Computed values

* Co$_2$Ni$_5$Pd$_4$ (space group C2/m): DFT-r2SCAN Co 3d PDOS per atom integrated over occupied states 7.6, normalized first moment of the occupied Co 3d projected density of states about E$_F$ -2.98 eV, Ni 3d PDOS per atom integrated over occupied states 8.8, normalized first moment of the occupied Ni 3d projected density of states about E$_F$ -2.11 eV, Pd 4d PDOS per atom integrated over occupied states 9.3, normalized first moment of the occupied Pd 4d projected density of states about E$_F$ -3.38 eV
* Ce$_3$Rb$_4$S$_8$Th (space group R$\bar{3}$m): r²SCAN+rVV10 Rb 4p PDOS per atom integrated over occupied states 6.0, normalized first moment of the occupied Rb 4p projected density of states about E$_F$ -12.78 eV, Ce 5d PDOS per atom integrated over occupied states 1.8, Ce 4f PDOS per atom integrated over occupied states 1.3, normalized first moment of the occupied Ce 4f projected density of states about E$_F$ -1.04 eV, Th 6d PDOS per atom integrated over occupied states 2.3
* PSe (space group C2/m): r²SCAN+rVV10 P 3p PDOS per atom integrated over occupied states 3.0, Se 4p PDOS per atom integrated over occupied states 4.2, DOS-weighted average of E − E$_{VBM}$ over occupied Se 4p states -3.63 eV
* LaNiP (space group P6$_3$/mmc): DFT-r2SCAN La 5d PDOS per atom integrated over occupied states 2.2, La 4f PDOS per atom integrated over occupied states 0.2, normalized first moment of the occupied La 4f projected density of states about E$_F$ -1.97 eV, Ni 3d PDOS per atom integrated over occupied states 8.9, normalized first moment of the occupied Ni 3d projected density of states about E$_F$ -1.89 eV, P 3p PDOS per atom integrated over occupied states 3.9
* GdSSeTl (space group R3m): r²SCAN+rVV10 Se 4p PDOS per atom integrated over occupied states 4.6, DOS-weighted average of E − E$_{VBM}$ over occupied Se 4p states -2.32 eV, S 3p PDOS per atom integrated over occupied states 4.7, DOS-weighted average of E − E$_{VBM}$ over occupied S 3p states -2.69 eV
* GdSbSc (space group P4/nmm): r²SCAN+rVV10 Gd 5d PDOS per atom integrated over occupied states 2.3, normalized first moment of the occupied Gd 5d projected density of states about E$_F$ -2.15 eV, Gd 4f PDOS per atom integrated over occupied states 7.0, normalized first moment of the occupied Gd 4f projected density of states about E$_F$ -5.82 eV, Sc 3d PDOS per atom integrated over occupied states 2.0, normalized first moment of the occupied Sc 3d projected density of states about E$_F$ -1.29 eV
* Br$_2$CoFRb (space group P2$_1$/m): r²SCAN+U+rVV10 Rb 4p PDOS per atom integrated over occupied states 6.0, DOS-weighted average of E − E$_{VBM}$ over occupied Rb 4p states -8.86 eV, Co 3d PDOS per atom integrated over occupied states 7.2, DOS-weighted average of E − E$_{VBM}$ over occupied Co 3d states -2.92 eV, Br 4p PDOS per atom integrated over occupied states 5.6, DOS-weighted average of E − E$_{VBM}$ over occupied Br 4p states -1.64 eV
* Ga$_3$Nb$_4$Ta (space group I4/mcm): DFT-r2SCAN Ga 4p PDOS per atom integrated over occupied states 2.3, normalized first moment of the occupied Ga 4p projected density of states about E$_F$ -2.69 eV
* C$_4$CsKN$_4$Ni (space group C2/c): DFT-r2SCAN C 2p PDOS per atom integrated over occupied states 2.6, DOS-weighted average of E − E$_{VBM}$ over occupied C 2p states -3.68 eV, N 2p PDOS per atom integrated over occupied states 3.6, DOS-weighted average of E − E$_{VBM}$ over occupied N 2p states -3.01 eV
* LiNdP4O12 (space group C2/c): DFT-r2SCAN Nd 5d PDOS per atom integrated over occupied states 1.1, DOS-weighted average of E − E$_{VBM}$ over occupied Nd 5d states -3.10 eV, P 3p PDOS per atom integrated over occupied states 1.1, DOS-weighted average of E − E$_{VBM}$ over occupied P 3p states -5.32 eV, O 2p PDOS per atom integrated over occupied states 5.0, DOS-weighted average of E − E$_{VBM}$ over occupied O 2p states -2.46 eV
* C$_{12}$H$_8$CoN$_8$ (space group P$\bar{1}$): r²SCAN+rVV10 Co 3d PDOS per atom integrated over occupied states 7.3, DOS-weighted average of E − E$_{VBM}$ over occupied Co 3d states -1.99 eV, C 2p PDOS per atom integrated over occupied states 2.6, DOS-weighted average of E − E$_{VBM}$ over occupied C 2p states -5.88 eV, N 2p PDOS per atom integrated over occupied states 3.3, DOS-weighted average of E − E$_{VBM}$ over occupied N 2p states -5.37 eV
* Ba$_7$EuIr$_2$O$_{12}$ (space group R32): DFT-r2SCAN Ba 5p PDOS per atom integrated over occupied states 5.8, DOS-weighted average of E − E$_{VBM}$ over occupied Ba 5p states -12.24 eV, Eu 5d PDOS per atom integrated over occupied states 1.1, DOS-weighted average of E − E$_{VBM}$ over occupied Eu 5d states -3.59 eV, Eu 4f PDOS per atom integrated over occupied states 6.4, DOS-weighted average of E − E$_{VBM}$ over occupied Eu 4f states -0.70 eV
* P$_2$Ru$_3$SiZr$_3$ (space group P$\bar{6}$2m): DFT-r2SCAN P 3p PDOS per atom integrated over occupied states 3.6, normalized first moment of the occupied P 3p projected density of states about E$_F$ -4.92 eV
* Ge$_3$Y$_2$Zn$_6$ (space group P$\bar{6}$2m): DFT-r2SCAN Y 4d PDOS per atom integrated over occupied states 2.4, normalized first moment of the occupied Y 4d projected density of states about E$_F$ -2.92 eV, Zn 3d PDOS per atom integrated over occupied states 10, normalized first moment of the occupied Zn 3d projected density of states about E$_F$ -8.13 eV, Ge 4s PDOS per atom integrated over occupied states 1.5, normalized first moment of the occupied Ge 4s projected density of states about E$_F$ -9.54 eV
* B$_2$BaNaO$_6$Sc (space group R$\bar{3}$): DFT-r2SCAN O 2p PDOS per atom integrated over occupied states 5.1, DOS-weighted average of E − E$_{VBM}$ over occupied O 2p states -2.66 eV
* In$_2$SnTe$_4$ (space group P$\bar{4}$2m): r²SCAN+rVV10 Te 5s PDOS per atom integrated over occupied states 1.7, DOS-weighted average of E − E$_{VBM}$ over occupied Te 5s states -11.60 eV, Te 5p PDOS per atom integrated over occupied states 4.3, DOS-weighted average of E − E$_{VBM}$ over occupied Te 5p states -3.02 eV